1. Ba₂GeO₂S₂(010) surface (No. 11), film thickness 12.2 Å: N12 ionization potential (IP) 5.38 eV
2. Y₂CuSe(100) surface (No. 63), film thickness 11.6 Å: r²SCAN+D3(BJ) average DOS within approximately ±0.2 eV of the Fermi level 0.684 states/eV per atom